Calculated properties

alpha-quartz SiO₂, (0001) face, d_slab = 5.5 Å / DFT-PBE (remark: doubtful: it includes the strain energy of another functional's geometry) / specific surface energy: 2.19 J/m² [measured: SiO2 (quartz, P3121): mean surface energy = 0.78 J/m² (powder)]
AuIn₄ intermetallic in #68, (001) face, d_slab = 6.4 Å / PBE+D3(BJ) (remark: doubtful: it includes the strain energy of another functional's geometry) / specific surface energy: 0.85 J/m²
silver thallium selenide AgTlSe in #62, (010) face, d_slab = 9.4 Å / DFT-PBE / specific surface energy: 0.17 J/m²
titanium silicide TiSi in #65, (010) face, d_slab = 8.4 Å / PET-MAD-S 1.6 (machine-learned potential) / specific surface energy: 1.28 J/m²